monoclinic Sr3LaWN5 [P21/c] | r2SCAN | net spin moment: 0.00 μB/atom
trigonal Zn3WO5 [P3] | r2SCAN | E_f: -1.69 eV atom⁻¹
monoclinic MnCrTh2S6 [P21/c] | r2SCAN | maximal altermagnetic spin-splitting energy: 0.20 eV | average altermagnetic (AM) splitting of opposite-spin bands: 0.055 eV | E(lowest non-altermagnetic order) − E(lowest altermagnetic order): 0.0 meV per magnetic atom
triclinic LiCrB2O5(OH) [P-1] | r²SCAN+U (remark: the magnetic order is undecided) | largest atom-resolved magnetic moment: 1.65 Bohr magnetons | μ_0M: 0.28 T | energy of the lowest non-ferromagnetic order relative to the ferromagnetic state: 1 meV per magnetic atom